Calculations on CoNi7 [Cmmm] with r²SCAN+rVV10 (remark: doubtful: the run may have ended in a false, metastable or unconverged electronic or spin state) yield a spin polarization ratio near the Fermi energy of -66.68 % and a largest on-site spin moment of 2.063 μB.
With MACE-MPA-0 (machine-learned potential), we obtain for Mg₃Sc [P6₃/mmc] a mean atomic volume of 23 A^3/atom.
With PET-OMAD-S (machine-learned potential), we obtain for cinnabar-type mercury(II) selenide a compression modulus of 29 GPa. Measurements on HgSe (F-43m) find a bulk modulus of 53.8 GPa.
With HSE06, we obtain for Ba₄PI₄Br [C2/m] a calculated smallest direct gap of 2.397 eV.
Calculations on Sn₂CP₄ [Aea2] with GGA-PBEsol (remark: without LO-TO splitting) yield an ω_max(Γ) of 1267 cm^-1.
Calculations on AlZr₃C₂ [P6₃/mmc] (in the Ti₃AlC₂ lattice) with HISS yield a calculated band-gap energy of 0.0 eV.
Calculations on Ni₂IrCo₅Si₄ [I4̄2m] with r²SCAN yield a DOS near EF (about ±0.4 eV) of 0.911 states/eV per atom, a max. Γ phonon freq. (computed cell) of 453.2 cm^-1 and an energy relative to the composition-weighted average of Ir₃NiSi₂ and Co₃NiSi₂ in their P4̄m2 forms of 6.008 meV atom⁻¹.
Calculations on ordered AgBr₀.₅I₀.₅Cl [P1] with rVV10 yield a compression modulus of 22 GPa.
With LAK, we obtain for GaZnNiRu [F4̄3m] a DOS near EF (about ±0.2 eV) of 0.374 states/eV per atom and an average Fermi velocity of 5.747 10⁵ m/s.
With optB88-vdW, we obtain for TiHf₂Ba₃P₆ [C2/m] a mean atomic volume of 24 A^3/atom.
With r²SCAN+SOC, we obtain for PtRhRuNb [Pmmm] a calculated band-gap energy of 0.0 eV.
Calculations on ordered Ga₀.₂₅Al₀.₇₅P₀.₅As₀.₅ [R3m] (in the GaAl₃P₂Sb₂ lattice) with SevenNet-0 (machine-learned potential) yield a lowest zone-center optical phonon frequency (negative if imaginary) of 63.62 cm^-1.
Calculations on MoTiNb₄ [P3̄m1] with r²SCAN yield a ρ_calc of 8.244 g/cm^3, an average nearest-neighbor distance of 2.710 Å, a unit-cell parameter a of 4.695 Å, a c-axis length of 5.438 Å and an average of the 8 shortest interatomic distances from the Ti site of 2.822 Å.
With MACE-MPA-0 (machine-learned potential), we obtain for germanium disulphide (GeS₂) [I4̄2d] (under biaxial strain of -1.2% in the (110) plane) (remark: without LO-TO splitting) an ω_max(Γ) of 355 cm^-1.
With HSE06, we obtain for PdNiCa₂ [Fm3̄m] (in the Ca₂PtPd lattice) (remark: doubtful: the cells may be in different spin or electronic states, so their differences needn't come from the stated change) a DOS near EF (about ±0.2 eV) of 0.330 states/eV per atom.
Calculations on ZrHf₃C [Pm3̄m] with r²SCAN yield a ρ_calc of 11.18 g/cm^3, an average nearest-neighbor distance of 2.469 Å, a unit-cell parameter a of 4.561 Å and an average of the 6 shortest interatomic distances from the C site of 2.280 Å.